DFT results

Q: What does r2SCAN give for Ga2SnTe (space group I-42d)?
A: The crystallographic density Dx is 5.34 g/cm³, the decomposition energy (negative if stable) is 36 meV/atom and the cohesive energy Ec is 2.98 eV/atom.

Q: What does r2SCAN give for Rb2Ti4O9 (space group C2/m)?
A: The crystallographic density Dx is 4.01 g/cm³, the decomposition energy (negative if stable) is -7 meV/atom and the cohesive energy Ec is 6.16 eV/atom.

Q: What does r²SCAN+rVV10 give for Na4Ba3As4 (space group Immm)?
A: The crystallographic density Dx is 4.41 g/cm³, the decomposition energy (negative if stable) is -6 meV/atom and the cohesive energy Ec is 3.12 eV/atom.

Task: estimate the r2SCAN result for Ca2SnO4 (space group Pbam).
Answer: crystallographic density Dx 4.79 g/cm³, decomposition energy (negative if stable) -28 meV/atom and cohesive energy Ec 5.40 eV/atom

Task: estimate the r2SCAN result for Mo15Os (space group Pm-3m).
Answer: crystallographic density Dx 10.88 g/cm³, decomposition energy (negative if stable) 38 meV/atom, cohesive energy Ec 5.75 eV/atom and density of states at the Fermi energy 0.77 per eV per atom

Q: What does PBEsol give for YW15Rh48 (space group Fmm2)?
A: The crystallographic density Dx is 14.47 g/cm³, the decomposition energy (negative if stable) is 2 meV/atom and the density of states at the Fermi energy is 0.73 per eV per atom.

Task: estimate the PBE0 result for NiTi8Sn7F48 (space group Fm-3m).
Answer: crystallographic density Dx 3.01 g/cm³ and decomposition energy (negative if stable) 30 meV/atom

Task: estimate the r²SCAN+rVV10 result for Bi24NbSb7Se48 (space group P1).
Answer: crystallographic density Dx 6.93 g/cm³, decomposition energy (negative if stable) 50 meV/atom, cohesive energy Ec 3.09 eV/atom and density of states at the Fermi energy 0.00 per eV per atom

Task: estimate the r²SCAN+rVV10 result for BaPd3Si (space group Imma).
Answer: crystallographic density Dx 7.79 g/cm³, decomposition energy (negative if stable) 21 meV/atom, cohesive energy Ec 4.77 eV/atom and density of states at the Fermi energy 0.42 per eV per atom

Q: What does r2SCAN give for LaB5C (space group P4mm)?
A: The crystallographic density Dx is 4.98 g/cm³, the decomposition energy (negative if stable) is 202 meV/atom, the cohesive energy Ec is 6.43 eV/atom and the density of states at the Fermi energy is 0.21 per eV per atom.

Q: What does r2SCAN give for CdBe26Se27 (space group F-43m) (non-spin-polarized)?
A: The crystallographic density Dx is 4.32 g/cm³ and the cohesive energy Ec is 4.03 eV/atom.

Task: estimate the r²SCAN+rVV10 result for Cd5Te4S (space group R3m).
Answer: crystallographic density Dx 5.63 g/cm³, decomposition energy (negative if stable) 31 meV/atom and cohesive energy Ec 2.51 eV/atom